First-principles data

crystal, system, method, result
reactant complex of the gas-phase abstraction MoH2(EtCp)2 + O → MoH(EtCp)2 + OH, triplet, ωB97X-D3(BJ), Mo-H distance (bond that the reaction breaks) 1.68 Å; Mo-H Mayer bond order (bond that the reaction breaks) 0.78; O-H distance (bond that the reaction forms) 1.94 Å; O-H Mayer bond order (bond that the reaction forms) 0.07
gas-phase reaction MoH2Cp2 + Si(OH)3(Si(OH)3) → MoH(Si(OH)3)Cp2 + SiH(OH)3, "second reactant: a molecular model of an oxygen vacancy, which is an Si-Si bond; surface modeled: silica", ωB97X-D3(BJ), Mo-H distance (reacting bond in the first reactant) 1.67 Å; Mo-H Mayer bond order (reacting bond in the first reactant) 0.84; Hirshfeld charge on the Mo in the first reactant 0.35 e; Si-Si distance (reacting bond in the second reactant) 2.32 Å; Si-Si Mayer bond order (reacting bond in the second reactant) 0.88; Hirshfeld charge on the Si at the reaction site in the second reactant 0.42 e
reactant complex of the gas-phase reaction MoH2Cp2 + Si(OH)(CH3)(OSiH3)2 → MoH(OSi(CH3)(OSiH3)2)Cp2 + H2, singlet; second reactant: a molecular model of a silanol beside a methyl; surface modeled: a low-k organosilicate, ωB97X-D3(BJ), Mo-H distance (bond that the reaction breaks) 1.68 Å; Mo-H Mayer bond order (bond that the reaction breaks) 0.83; H-O distance (bond that the reaction breaks) 0.97 Å; H-O Mayer bond order (bond that the reaction breaks) 0.85; Mo-O distance (bond that the reaction forms) 3.77 Å; Mo-O Mayer bond order (bond that the reaction forms) 0.00
gas-phase insertion MoH2(EtCp)2 + SiF2 → MoH(SiHF2)(EtCp)2, -, ωB97X-D3(BJ), "Mo-H distance (broken bond, in the product) 3.41 Å; Mo-H Mayer bond order (broken bond, in the product) 0.00; Mo-Si distance (new bond in the product) 2.43 Å; Mo-Si Mayer bond order (new bond in the product) 0.93; Si-H distance (new bond in the product) 1.49 Å; Si-H Mayer bond order (new bond in the product) 0.91"